Computed values

gas-phase reaction Ir(EtCp)(chd) → Ir(CH3)(chd) + cyclo[C(CH2)CHCHCHCH], chd: 1,3-cyclohexadiene; optB88-vdW//PBE0-D3(BJ) (remark: the same calculation in ωB97M-V missed its lab check on main-group barriers; the saddle lies below the separated products); ΔH‡_298 (single step) 276.0 kJ/mol
gas-phase reaction PH2(NHtBu) → PH + tBuNH2; r²SCAN-D4//PBE0-D3(BJ) (remark: not checked against measurements; the products need a change of spin); ΔH^‡(298 K), single step 212.0 kJ/mol
gas-phase reaction TiCp2(OiPr)2 → TiCp2(OH)(OiPr) + propene; PBE0-D3(BJ) (remark: not checked against measurements); ΔH^‡(298 K), single step 249.6 kJ/mol; entropy of activation at 298 K and 1 bar (one step) 5 J/(mol K)
gas-phase reaction Ru(C6H6) + Si(OH)4 → RuH(OSi(OH)3)(C6H6), second reactant: a molecular model of a silanol, in a model with no Si-H; surface modeled: silica; PW6B95-D3(BJ)//ωB97X-D3(BJ) (ωB97X-V for some structures) (remark: not checked against measurements; another of the model's groups binds in the highest saddle, which may lie too low); enthalpy of activation at 298 K (triplet pathway, from separated reactants) 27.6 kJ/mol
gas-phase reaction HfH4 + H2O → HfH3(OH) + H2; ωB97M(2)//PBE0-D3(BJ) (remark: not checked against measurements; the reactants first form a complex; the barrier from the reactants' complex may be much higher); single-step enthalpy of the transition state relative to separated reactants at 298 K -55.9 kJ/mol
gas-phase reaction HfCp(OtBu)3 → HfCp(OH)(OtBu)2 + Me2C=CH2; r²SCAN-D4//PBE0-D3(BJ) (remark: not checked against measurements); ΔH^‡(298 K), single step 222.8 kJ/mol
gas-phase reaction Zn(C2H5)(dmap) → Zn(C2H5)(CH3) + CH3N(CH3)CH2CHO, dmap: 1-dimethylamino-2-propoxide; PBE0-D3(BJ) (remark: the same calculation in ωB97M-V missed its lab check on main-group barriers); ΔH‡_298 (single step) 195.6 kJ/mol; activation entropy at 298 K and 1 bar (one step) 5 J/(mol K)
bimolecular gas-phase exchange PtF6 + AlCl3 → PtClF5 + AlCl2F; r²SCAN-D4//ωB97X-D3(BJ) (remark: not checked against measurements; strong spin-orbit coupling is left out); enthalpy of activation at 298 K (triplet pathway, from separated reactants) -89.0 kJ/mol
the gas-phase oxidative addition CuCl + HCl → CuHCl2; CCSD(T)//ωB97X-D3(BJ) (remark: the same calculation in ωB97M-V missed its lab check on activation energies; its basis overbinds saddles with such heavy atoms, so the barrier is probably too low); enthalpy of activation at 298 K (triplet pathway, from separated reactants) 251.1 kJ/mol
gas-phase reaction InH2(vinyl) → InH3 + C2H2; ωB97M(2)//PBE0-D3(BJ) (remark: not checked against measurements); ΔH^‡(298 K), single step 210.6 kJ/mol
the gas-phase reaction SiCl(CH3)3 + C6H5OH → Si(CH3)3(OC6H5) + HCl, second reactant: a molecular model of a phenolic hydroxyl; surface modeled: an oxidised carbon mask, or a resist; PW6B95-D3(BJ)//ωB97X-D3(BJ) (remark: not checked against measurements); ΔH‡(298 K) relative to separated reactants on the singlet surface 108.3 kJ/mol
the gas-phase ligand exchange IrH(CO)4 + Al(CH3)3 → Ir(CH3)(CO)4 + AlH(CH3)2; ωB97M-V//ωB97X-D3(BJ) (remark: not checked against measurements); ΔH‡(298 K) relative to separated reactants on the singlet surface 181.3 kJ/mol
the gas-phase oxidative addition Ni(CO)3 + CH3CH2I → Ni(C2H5)I(CO)3; PW6B95-D3(BJ)//ωB97X-D3(BJ) (remark: the same calculation in ωB97M-V missed its lab check on activation energies; backside and radical paths weren't searched); ΔH‡(298 K) relative to separated reactants on the singlet surface 92.5 kJ/mol
the gas-phase reaction B(vinyl)Cl2 → BHCl2 + C2H2; CCSD(T)//PBE0-D3(BJ) (remark: not checked against measurements); ΔH^‡(298 K), single step 253.6 kJ/mol
metathesis reaction TiCl<sub>4</sub> + Si<sub>2</sub>H<sub>6</sub> → TiHCl<sub>3</sub> + SiH<sub>3</sub>SiH<sub>2</sub>Cl in the gas phase; CCSD(T)//ωB97X-D3(BJ) (remark: not checked against measurements; its basis overbinds saddles with such heavy atoms, so the barrier is probably too low); ΔH‡(298 K) relative to separated reactants on the singlet surface 120.6 kJ/mol
gas-phase reaction SbH2(NEt2) → SbH2(NHEt) + C2H4; PBE0-D3(BJ) (remark: not checked against measurements); ΔH^‡(298 K), single step 245.0 kJ/mol; entropy of activation at 298 K and 1 bar (one step) -1 J/(mol K)
the gas-phase reaction MoOCl4 + cyclo[OSiH2OSiH2] → MoO(OSiH2OSiH2Cl)Cl3, second reactant: a molecular model of a siloxane ring of two Si; surface modeled: silica; CCSD(T)//ωB97X-D3(BJ) (remark: not checked against measurements; its basis overbinds saddles with such heavy atoms, so the barrier is probably too low); ΔH‡(298 K) relative to separated reactants on the singlet surface -26.1 kJ/mol
the gas-phase reaction Ti(NHMe)(NMe2)3 → TiH(NMe2)3 + HN=CH2; ωB97M-V//PBE0-D3(BJ) (remark: not checked against measurements); ΔH^‡(298 K), single step 200.5 kJ/mol; ΔG‡ (298 K, 1 bar), one step 207 kJ/mol; ΔG‡ (500 K, 1 bar), one step 209 kJ/mol; ΔG‡ (700 K, 1 bar), one step 210 kJ/mol
gas-phase reaction Rh(allyl)(C2H4)2 + NH3 → Rh(NH2)(C2H4)2 + propene; ωB97M(2)//PBE0-D3(BJ) (remark: not checked against measurements; the saddle lies below the separated products; the barrier from the reactants' complex may be much higher); single-step enthalpy of the transition state relative to separated reactants at 298 K 96.1 kJ/mol
homogeneous gas reaction SiH<sub>3</sub>CH<sub>3</sub> + SiH<sub>2</sub> → CH<sub>3</sub>SiH<sub>2</sub>SiH<sub>3</sub> (bond insertion); PBE0-D3(BJ)//ωB97X-D3(BJ) (remark: the same calculation in ωB97M-V missed its lab check on activation energies); ΔH‡(298 K) relative to separated reactants on the singlet surface -80.6 kJ/mol
gas-phase reaction Cd(OEt)2 → Cd(OH)(OEt) + C2H4; ωB97M(2)//PBE0-D3(BJ) (remark: not checked against measurements); ΔH^‡(298 K), single step 244.1 kJ/mol
gas-phase reaction Ni(EtCp)2 → Ni(EtCp)(CH3) + cyclo[C(CH2)CHCHCHCH]; ωB97M-V//PBE0-D3(BJ) (remark: this method missed its lab check on main-group barriers; a bond opens before this saddle, over an unknown barrier); ΔH‡_298 (single step) 283.4 kJ/mol
gas-phase reaction Bi(NEt2)3 → BiH(NEt2)2 + EtN=CHMe; ωB97M-V//PBE0-D3(BJ) (remark: not checked against measurements); ΔH^‡(298 K), single step 216.9 kJ/mol; ΔG‡ (298 K, 1 bar), one step 219 kJ/mol; ΔG‡ (500 K, 1 bar), one step 219 kJ/mol; ΔG‡ (700 K, 1 bar), one step 218 kJ/mol
protonolysis reaction NbBr<sub>5</sub>(g) + HCl(g) → NbBr<sub>4</sub>Cl(g) + HBr(g); CCSD(T)//ωB97X-D3(BJ) (remark: the same calculation in ωB97M-V missed its lab check on activation energies; its basis overbinds saddles with such heavy atoms, so the barrier is probably too low); ΔH‡(298 K) relative to separated reactants on the singlet surface 19.6 kJ/mol